Computed values

* V_N–F complex near the pseudomorphic Al$_{0.25}$Ga$_{0.75}$N/GaN(0001) interface, 1.6 Å into the Al0.25Ga0.75N from interface 2, the N face, (000-1), of GaN against Al0.25Ga0.75N: DFT-HSE06 (remark: one site in one model) net spin moment (charge state 0) 0.00 μB, length of the F atom's shortest bond, to Al (charge state 0) 1.742 Å, intrinsic atomic orbital (IAO) charge of the F atom (charge state 0) -0.48 e
* P_In near the interface of Al$_2$O$_3$ on InP(001) with In termination, 0.9 Å into the InP from interface 1, the upper cation-terminated (001) face of InP against Al2O3, at a site bonded to 2 O + 2 P: DFT-HSE06 (remark: one site in one model) net spin moment (charge state +2) 0.00 μB, length of the P atom's shortest bond, to O (charge state +2) 1.515 Å, intrinsic atomic orbital (IAO) charge of the P atom (charge state +2) 1.48 e
* Al on Zr's site near the interface of amorphous ZrO2 on amorphous Al2O3, 0.7 Å into the amorphous ZrO2 from interface 1, at a site bonded to 7 O: DFT-HSE06 (remark: one site in one model) net spin moment (charge state -1) 0.00 μB, length of the Al atom's shortest bond, to O (charge state -1) 1.782 Å, intrinsic atomic orbital (IAO) charge of the Al atom (charge state -1) 1.24 e
* O vacancy with 2 La in place of 2 Hf beside it near the interface of orthorhombic HfO2(100) on amorphous SiO2, 0.3 Å into the orthorhombic HfO2 from interface 1: DFT-HSE06 (remark: one site in one model) net spin moment (charge state +2) 0.00 μB
* O vacancy with added 2 F near the interface of SiO2 on Si(001) (model 2), 0.8 Å into the Si from interface 1: DFT-HSE06 (remark: one site in one model) net spin moment (charge state 0) 0.00 μB
* germanium vacancy close to the Ge(001)/GeO$_2$ interface, 3.5 Å into the Ge from interface 1, at a site bonded to 4 Ge: DFT-HSE06 (remark: one site in one model) net spin moment (charge state -3) 1 μB, shortest distance across the vacancy, Ge-Ge (charge state -3) 3.23 Å, largest Hirshfeld spin of one atom, on Ge (charge state -3) 0.18 μB
* As on Ga's site with added H near the interface of Al2O3 on cation-terminated In0.5Ga0.5As(001), 0.6 Å into the In0.5Ga0.5As from interface 1, the upper cation-terminated (001) face of In0.5Ga0.5As against Al2O3: DFT-HSE06 (remark: one site in one model; the passivant doesn't stay bonded at the defect) net spin moment (charge state +3) 0.00 μB
* a Ga vacancy near the interface of Si3N4 on the polar faces of Al0.25Ga0.75N, 3.9 Å into the Al0.25Ga0.75N from interface 2, the N face, (000-1), of Al0.25Ga0.75N against Si3N4, at a site bonded to 4 N: DFT-HSE06 (remark: one site in one model; the defect moves or rebonds away from this site) net spin moment (charge state +4) 1 μB, shortest distance across the vacancy, N-N (charge state +4) 1.26 Å, largest Hirshfeld spin of one atom, on N (charge state +4) 0.72 μB